First-principles data

formula, case, theory, remark, result
decomposition of adsorbed Mo(CH2CHCH2)4 to adsorbed Mo(CH2CHCH2)3 and adsorbed CH2CHCH2 on the Mo(110) surface, -, rev-vdW-DF2, this method missed its lab check, activation barrier from the adsorbed reactant 0.66 eV; energy of the transition state relative to the gas-phase reactant -1.75 eV
the reaction Ru(EtCp)* → Ru(cyclo[C(CH2CH2)CHCHCHCH])* + H* on Ru(10-11), -, optB88-vdW//rev-vdW-DF2, the same calculation in rev-vdW-DF2 missed its lab check, activation barrier from the adsorbed reactant 0.70 eV
surface decomposition of SiFI3* to SiFI2* + I* on the Si termination of CoSi2(111), -, optB88-vdW//rev-vdW-DF2, the same calculation in rev-vdW-DF2 missed its lab check, activation barrier from the adsorbed reactant 0.64 eV; energy of the transition state relative to the gas-phase reactant -0.16 eV
decomposition of adsorbed CCHCH2CCCHC to adsorbed CHCCCH2CHC and adsorbed atomic carbon on the Ir(111) surface, -, RPBE//rev-vdW-DF2, -, activation barrier from the adsorbed reactant 1.47 eV
the reaction cyclo[CH(O)CHCHCHCHCHCHCH]* → cyclo[CHCHCHCHCHCHCHCH]* + O* on Cu(111), -, r2SCAN+rVV10//rev-vdW-DF2, the same calculation in rev-vdW-DF2 missed its lab check, activation barrier from the adsorbed reactant 0.49 eV
surface decomposition of SiBrI2* to SiBrI* + I* on the Si termination of TaSi2(10-12), -, rev-vdW-DF2, this method missed its lab check, activation barrier from the adsorbed reactant 0.08 eV
dissociation of adsorbed Al(CH3)Cl2 into Al(CH3)Cl* and Cl* on Al-terminated θ-CuAl2(001), -, r2SCAN+rVV10//rev-vdW-DF2, the same calculation in rev-vdW-DF2 missed its lab check, activation barrier from the adsorbed reactant 0.34 eV; energy of the transition state relative to the gas-phase reactant -1.30 eV
reaction Al(CH3CH(CH2)CH3)2(N(CH3)2)* → Al(CH3CH(CH2)CH3)(N(CH3)2)* + CH3CH(CH2)CH3* on Al/Sc-terminated Al3Sc(111), -, r2SCAN+rVV10//rev-vdW-DF2, the same calculation in rev-vdW-DF2 missed its lab check, activation barrier from the adsorbed reactant 0.52 eV; energy of the transition state relative to the gas-phase reactant -1.53 eV
"MoSi2(10-11) surface reaction CH2NH2* → CHNH2* + H* (hexagonal crystal structure, Si-terminated slab)", -, RPBE//rev-vdW-DF2, the surface itself rearranges, activation barrier from the adsorbed reactant 0.85 eV
surface reaction CH3NC(CH3)NCH_ads → CH3NC(CH3)NC_ads + H_ads on single-crystal Ni(111), -, optB88-vdW//rev-vdW-DF2, the same calculation in rev-vdW-DF2 missed its lab check, activation barrier from the adsorbed reactant 0.50 eV
surface reaction WOCl3_ads → WOCl2_ads + Cl_ads on single-crystal W(110), -, rev-vdW-DF2, this method missed its lab check; further bonds break past the saddle, activation barrier from the adsorbed reactant 0.21 eV
reaction Ti(N(CH3)2)2(NH)Cl2* → Ti(N(CH3)2)2(NH)Cl* + Cl* on N/Ti-terminated TiN(100), -, r2SCAN+rVV10//rev-vdW-DF2, the same calculation in rev-vdW-DF2 missed its lab check, activation barrier from the adsorbed reactant 0.63 eV
cyclo[C(CH2)CCHCHCH]* → cyclo[C(CH)CCHCHCH]* + H* on Si-terminated PtSi(011) (b < a < c), -, optB88-vdW//rev-vdW-DF2, the same calculation in rev-vdW-DF2 missed its lab check, activation barrier from the adsorbed reactant 1.34 eV
reaction NiCp2* → Ni(cyclo[CCHCHCHCH])(Cp)* + H* on Ni/Si-terminated NiSi(111), -, optB88-vdW//rev-vdW-DF2, the same calculation in rev-vdW-DF2 missed its lab check, activation barrier from the adsorbed reactant 0.99 eV; energy of the transition state relative to the gas-phase reactant -0.92 eV
formation of 2 O* from surface-bound O2 on the (111) facet of Rh with 1.3 Cp rings per nm² already adsorbed, slab area 1.57 × 10⁻¹⁴ cm² per cell, r2SCAN+rVV10//rev-vdW-DF2, the same calculation in rev-vdW-DF2 missed its lab check on clean surfaces' barriers; the slab's lower magnetic state isn't used, activation barrier from the adsorbed reactant 0.13 eV; reverse activation barrier from the separately adsorbed products 2.90 eV
the reaction SiCl2I2* → SiClI2* + Cl* on Ni-terminated δ-Ni2Si(100) (axes b < a < c), -, optB88-vdW//rev-vdW-DF2, the same calculation in rev-vdW-DF2 missed its lab check; the saddle is mainly another motion than the bond's breaking, activation barrier from the adsorbed reactant 0.30 eV; energy of the transition state relative to the gas-phase reactant -1.43 eV
SiH3N(CH3)2* → N(CH3)2* + SiH3* on the Si-terminated C49-TiSi2(021) surface (a < c < b), -, optB88-vdW//rev-vdW-DF2, "the same calculation in rev-vdW-DF2 missed its lab check; the surface itself rearranges; the barrier may be too low, as DFT didn't follow the whole path", activation barrier from the adsorbed reactant 0.54 eV; energy of the transition state relative to the gas-phase reactant -0.63 eV
"HF* ⟶ F* + H* at the Si-terminated RhSi(011) surface (MnP structure, lattice constants b < a < c)", -, r2SCAN+rVV10//rev-vdW-DF2, the same calculation in rev-vdW-DF2 missed its lab check, activation barrier from the adsorbed reactant 0.10 eV; energy of the transition state relative to the gas-phase reactant -0.25 eV
decomposition of adsorbed Co(C2H4)Cl to adsorbed CoCl and adsorbed C2H4 on the Co(0001) surface, -, optB88-vdW//rev-vdW-DF2, the same calculation in rev-vdW-DF2 missed its lab check, activation barrier from the adsorbed reactant 0.30 eV
reaction C2* → 2 C* on Ru/Si-terminated CsCl-type RuSi(110), -, r2SCAN+rVV10//rev-vdW-DF2, "the same calculation in rev-vdW-DF2 missed its lab check; the surface itself rearranges; only an estimate, as no saddle converged", activation barrier from the adsorbed reactant 1.29 eV
Al(CH3CH(CH2)CH3)2Cl* → Al(CH3CH(CH2)CH3)Cl* + CH3CH(CH2)CH3* on the Al/Rh-terminated RhAl(110) surface, -, RPBE//rev-vdW-DF2, an adsorbate has partly split, activation barrier from the adsorbed reactant 0.24 eV
formation of Ti* and cyclo[CCHCHCHCH]* from Ti(cyclo[CCHCHCHCH])* on the Al3Ti(110) surface terminated by Al atoms, -, rev-vdW-DF2, this method missed its lab check, activation barrier from the adsorbed reactant 2.01 eV
surface decomposition of AlH(CH3)* to Al(CH3)* + H* on the Al termination of RuAl(100), -, r2SCAN+rVV10//rev-vdW-DF2, the same calculation in rev-vdW-DF2 missed its lab check, activation barrier from the adsorbed reactant 1.24 eV
elementary step CH3CH(CH2)NC(CH3)NCH(CH3)CH3* → CH3CH(CH3)NC(CH3)NC(CH2)CH3* + H* at the Co/Si-terminated (100) surface of CoSi, -, optB88-vdW//rev-vdW-DF2, "the same calculation in rev-vdW-DF2 missed its lab check; the barrier may be too low, as DFT didn't follow the whole path", activation barrier from the adsorbed reactant 0.89 eV
elementary step SiHCl2* + * → SiCl2* + H* on tetragonal WSi2(112) with Si termination, -, rev-vdW-DF2, this method missed its lab check, activation barrier from the adsorbed reactant 0.55 eV
decomposition of adsorbed CH3C to adsorbed CH3 and adsorbed atomic carbon on Si-terminated Mo5Si3(110), -, r2SCAN+rVV10//rev-vdW-DF2, the same calculation in rev-vdW-DF2 missed its lab check, activation barrier from the adsorbed reactant 2.36 eV
C2H5* → CH3* + CH2* step on the ScSi(010) slab with Sc and Si in its terminating layer (bulk axis order c < a < b), -, optB88-vdW//rev-vdW-DF2, the same calculation in rev-vdW-DF2 missed its lab check, activation barrier from the adsorbed reactant 2.05 eV
elementary step *Al(acac)I → *Al(acac) + *I on the Al/Ni termination of NiAl(110), acac: acetylacetonate, r2SCAN+rVV10//rev-vdW-DF2, the same calculation in rev-vdW-DF2 missed its lab check; the saddle has no imaginary mode on a rigid slab; an earlier saddle may be higher, activation barrier from the adsorbed reactant 0.16 eV
dissociation step MoO2(NH3)Br2(ad) → MoO2Br2(ad) + NH3(ad) on β-Mo2N(001) with mixed Mo/N termination, -, r2SCAN+rVV10//rev-vdW-DF2, the same calculation in rev-vdW-DF2 missed its lab check, activation barrier from the adsorbed reactant 0.97 eV